Computed values

Q: What does DFT (PBEsol) give for an NbOI2-type monolayer of NbOI2 at the transition state of uniform polarization reversal (doped by two symmetric gates, carriers at 300 K, atoms held fixed) (remark: not checked against measurements)?
A: The electronic free energy relative to its polar form with 10×10¹³ holes per cm² is 0.63 meV per 8-atom cell, the electronic free energy relative to its polar form with 3×10¹³ holes per cm² is 0.43 meV per 8-atom cell, the electronic free energy relative to its polar form with 1×10¹³ holes per cm² is 0.35 meV per 8-atom cell, the electronic free energy relative to its polar form with no carriers is 0.31 meV per 8-atom cell, the electronic free energy relative to its polar form with 1×10¹³ electrons per cm² is -0.23 meV per 8-atom cell and the electronic free energy relative to its polar form with 3×10¹³ electrons per cm² is -1.20 meV per 8-atom cell.